DFT results

Q: What does r2SCAN + T-matrix and Boltzmann transport give for the point defect Li(Be) in wurtzite beryllium oxide (N_defect = 1e20 cm^-3, charge state -1, free-carrier scattering omitted) (remark: this method missed its lab check on dopants that give free carriers; the defect's scattering is probably a little low)?
A: The mode-averaged phonon-defect scattering rate at 3 THz with only the interatomic force constants (IFCs) perturbed is 0.28 ns⁻¹, the mode-averaged phonon-defect scattering rate at 4 THz with only the interatomic force constants (IFCs) perturbed is 0.98 ns⁻¹, the mode-averaged phonon-defect scattering rate at 6 THz with only the interatomic force constants (IFCs) perturbed is 7.0 ns⁻¹, the mode-averaged phonon-defect scattering rate at 8 THz with only the interatomic force constants (IFCs) perturbed is 44 ns⁻¹, the mode-averaged phonon-defect scattering rate at 12 THz with only the interatomic force constants (IFCs) perturbed is 70 ns⁻¹ and the mode-averaged phonon-defect scattering rate at 16 THz with only the interatomic force constants (IFCs) perturbed is 66 ns⁻¹.

Task: estimate the r2SCAN+rVV10//rev-vdW-DF2 result for AlH3(N(CH3)3)/W(110) (remark: the same calculation in rev-vdW-DF2 missed its lab check on binding energies).
Answer: ΔG_ads (harmonic approximation, 200 °C, 10 Pa) -3.04 eV, ΔG_ads (harmonic approximation, 300 °C, 10 Pa) -2.77 eV and ΔG_ads (harmonic approximation, 400 °C, 10 Pa) -2.50 eV

Q: What does scalar-relativistic r2SCAN give for an isolated pair of neutral H and He atoms (lowest electronic state found, spin-unrestricted)?
A: The ⟨S^2⟩ at 0.25 Å separation is 0.75, the ⟨S^2⟩ at 0.3 Å separation is 0.75, the ⟨S^2⟩ at 0.35 Å separation is 0.75, the ⟨S^2⟩ at 0.4 Å separation is 0.75, the ⟨S^2⟩ at 0.45 Å separation is 0.75 and the ⟨S^2⟩ at 0.5 Å separation is 0.75.

Task: estimate the r2SCAN on HSE06 geometries result for interstitial Ru in monoclinic HfO2 in P21/c (charge +3, spin 1/2, about Ci symmetry, nucleus: O with 1 Ru at 1.98 Å and 3 Hf at 2.19 to 2.22 Å, 1.98 Å from the atom with the most spin, mean of 2 alike).
Answer: ¹⁷O quadrupolar coupling constant C_Q -3.71 MHz and local spin population from Voronoi analysis 0.072 electrons

Q: What does r2SCAN on r2SCAN+rVV10 geometries give for a C atom (bonded to 3 H and Al) of intact adsorbed AlMe2(OiPr) on Ir(111) (clean surface) (coverage 0.98 × 10¹⁴ cm⁻²) (remark: partly dissociated, with a bond stretched by over 18%)?
A: The ground-state Bader charge of C is -0.74 e, the final-state partial charge on C from Bader analysis, including the charge of the core hole is -1.36 e and the change in adsorbate Bader electron population from the ground state to the core-hole state (overestimates electron transfer) is 0.46.

Q: What does scalar-relativistic ωB97M-V give for the Te + W system (two neutral atoms in free space) (lowest electronic state found, head-on collision, vs. center-of-mass energy) (remark: not checked against measurements)?
A: The classical turning point at 300 eV is 1.000 Å, the classical turning point at 1000 eV is 0.748 Å and the classical turning point at 3000 eV is 0.551 Å.

Task: estimate the r2SCAN on r2SCAN+rVV10 geometries result for an N atom (bonded to 2 C and Zr) of intact adsorbed ZrCp(NMe2)3 on bare Si(100) in the p(2×2) buckled-dimer reconstruction (coverage 0.85 × 10¹⁴ cm⁻²) (remark: partly dissociated, with a bond stretched by over 18%).
Answer: ground-state Bader charge of N -1.25 e, final-state partial charge on N from Bader analysis, including the charge of the core hole -1.19 e and change in adsorbate Bader electron population from the ground state to the core-hole state (overestimates electron transfer) 0.32

Task: estimate the r2SCAN-D4//ωB97X-D3(BJ) result for the gas-phase dissociative electron attachment e⁻ + ZnEt2(AsH3) → ZnEt(AsH3) + C2H5⁻ (remark: not checked against measurements).
Answer: thermodynamic threshold energy at 0 K 3.00 eV